r²SCAN+rVV10 gives the reaction HfI4 → HfI3* + I* at a full inhibitor layer of butylphosphonic acid (bound by BuPO3H2 → PC4H10O3* + ½ H2; 5.4 per nm²) on bare Cu(111) surface (slab cell with a surface area of 1.48 nm²) (remark: not checked against measurements; a product has no bond to the surface, and might desorb; a surface atom is drawn up, over an unknown barrier; includes a rearrangement of the surface; the inhibitors move aside, over an unknown barrier) an energy of the adsorbed products relative to the separated reactants of -0.28 eV. rev-vdW-DF2//r²SCAN+rVV10 predicts that the reaction C3H3N2* + H* → imidazole at a full inhibitor layer of imidazole (bound by imidazole + OH* → C3H3N2* + H2O; 3.3 per nm²) on OH-terminated amorphous HfO2 (6.7 OH nm⁻²) (slab cell with a surface area of 1.19 nm²) (remark: r2SCAN+rVV10 missed its lab check on layers' densities and losses; one patch of a glass that a learned potential made) has an energy barrier of 0.10 eV. transition-state theory on rev-vdW-DF2//r²SCAN+rVV10 predicts that the reaction Mo(CO)2(NO)* + H2 → MoH(CO)2(NO)* + H* (with that H on an atom that held the fragment) on amorphous SiO2 with 4.1 OH per nm², carrying the product of O-H* + Mo(MeCp)(CO)2(NO) → O-Mo(CO)2(NO)* + MeCpH (surface cell area 1.45 nm², p = 10 Pa) (remark: not checked against measurements; one patch of a glass that a learned potential made; the slab has a lower form; with estimated vibrations) has a log10 of the rate constant from the adsorbed state in s⁻¹ at 250 °C of 4.1. transition-state theory on optB88-vdW//r²SCAN+rVV10 predicts that tricarbonyl(1,3-cyclohexadiene)ruthenium adsorbed on a full inhibitor layer of 3-hexyne (bound by hexyne → C6H9* + ½ H2; 2.8 per nm²), less one molecule per cell, on bare (100) face of TiN (surface cell area 1.78 nm², p = 10 Pa) (remark: not checked against measurements; with estimated vibrations) has a log10 of the equilibrium fractional coverage of the molecular (non-dissociated) precursor state at 250 °C, ignoring its reactions of -5.4. optB88-vdW//r²SCAN+rVV10 gives the reaction Hf(NMe2)4 → Hf(NMe2)3* + NMe2* (Hf(NMe2)4 = tetrakis(dimethylamido)hafnium) at a full inhibitor layer of 1-octanethiol (bound by OctSH → C8H17S* + ½ H2; 6.1 per nm²) on bare W(110) surface (slab cell with a surface area of 1.48 nm²) (remark: not checked against measurements; from a constrained structure, not a true saddle; the inhibitors move aside, over an unknown barrier) a transition-state level, with the zero of energy at the separated reactants of 15.37 eV, an activation energy E_a referenced to the adsorbed state of 16.07 eV and an inhibitor-induced shift in transition-state energy (inhibited minus uninhibited surface, each at its best site) of 18.33 eV. rev-vdW-DF2//r²SCAN+rVV10 predicts that the reaction RuO4 → RuO3* + O* at a full inhibitor layer of diethyl sulfide (bound by Et2S → C2H5S* + C2H5*; 2.5 per nm²), less one molecule per cell, on bare Ru(0001) surface (slab cell with a surface area of 1.57 nm²) (remark: not checked against measurements; the inhibitors move aside, over an unknown barrier) has an energy of the adsorbed products relative to the separated reactants of -4.19 eV. transition-state theory on r²SCAN+rVV10 gives tricarbonyl(trimethylenemethane)ruthenium adsorbed on a full inhibitor layer of butanethiol (bound by BuSH → C4H9S* + ½ H2; 5.0 per nm²) on Mo(110)-(2×1)-O (0.5 ML, threefold hollow sites) (surface cell area 1.82 nm², p = 10 Pa) (remark: not checked against measurements; with estimated vibrations) a log10 of the equilibrium fractional coverage of the molecular (non-dissociated) precursor state at 250 °C, ignoring its reactions of -9.1. r²SCAN+rVV10 predicts that methoxo(methyl)bis(methylcyclopentadienyl)hafnium adsorbed on clean (001) surface of C54-TiSi2 (slab cell with a surface area of 1.57 nm²) (remark: a lower, reacted state exists; the slab has a lower form) has a Δμ per cell on adsorption (positive for positive end outward) of 0.80 e Å, an adsorption-induced work function change of -0.93 eV, a ZPE correction to the adsorption energy of 0.06 eV and a ΔS_ads (harmonic, 250 °C, 1 bar) of -262 J/(mol K). r²SCAN+rVV10 gives the reaction Ru(dmbd)(CO)3 → RuC9H10O3* (in which its C bonds to the surface's N; Ru(dmbd)(CO)3 = tricarbonyl(2,3-dimethylbutadiene)ruthenium) on bare cubic-phase TaN(100) with a distortion (slab cell with a surface area of 1.54 nm²) (remark: a structure isn't fully relaxed; the ideal slab's distortion is peculiar to this cell) a bond distance of the new C-N bond in the final state of 1.42 Å. transition-state theory on optB88-vdW//r²SCAN+rVV10 gives bis(ethylcyclopentadienyl)ruthenium adsorbed on β-Mo2N-type W2N(001), tetragonal, bare (slab cell with a surface area of 1.46 nm²) (remark: not checked against measurements; crowded by its periodic images; its electronic state is in doubt; the adsorbed molecule has a nearly broken bond; the slab has a lower form) a k_B T² d ln k_des/dT for molecular desorption at 250 °C of 3.79 eV, a log10 of the rate coefficient for molecular desorption in s⁻¹ at 150 °C of -25.5, a log10 of the rate coefficient for molecular desorption in s⁻¹ at 250 °C of -16.8, a log10 of the rate coefficient for molecular desorption in s⁻¹ at 350 °C of -11.0 and a log10 of the rate coefficient for molecular desorption in s⁻¹ at 450 °C of -6.8. RPBE//r²SCAN+rVV10 predicts that the reaction Ru(EtCp)2 → Ru(EtCp)* + EtCp* (Ru(EtCp)2 = bis(ethylcyclopentadienyl)ruthenium) on bare Ir(111) surface (slab cell with a surface area of 1.02 nm²) (remark: r2SCAN+rVV10 missed its lab check on barriers; a higher saddle may lie on the way; crowded by its periodic images; the adsorbed molecule has a nearly broken bond) has an activation energy E_a referenced to the adsorbed state of 0.57 eV. transition-state theory on optB88-vdW//r²SCAN+rVV10 predicts that the reaction Ru(PhEt)(Et-chd) → C16H21Ru* + H* (by C-H scission; Ru(PhEt)(Et-chd) = (1-ethyl-1,4-cyclohexadiene)(ethylbenzene)ruthenium) on Mo native oxide, modeled as a-MoO3 with 4.1 OH/nm² (surface cell area 1.46 nm², p = 10 Pa) (remark: r2SCAN+rVV10 missed its lab check on sticking probabilities; a by-product's leaving isn't counted; a lower path may exist; an upper limit; from a constrained structure, not a true saddle; its electronic state is in doubt; one patch of a glass that a learned potential made; other bonds change too; the product can fall back, so it assumes a further step that takes 1 s; with estimated vibrations) has a log10 of the net rate per site in s⁻¹ at 150 °C, for this reaction in the absence of competing ones of -8.8, a log10 of the net rate per site in s⁻¹ at 250 °C, for this reaction in the absence of competing ones of -7.2, a log10 of the net rate per site in s⁻¹ at 350 °C, for this reaction in the absence of competing ones of -6.1 and a log10 of the net rate per site in s⁻¹ at 450 °C, for this reaction in the absence of competing ones of -5.5.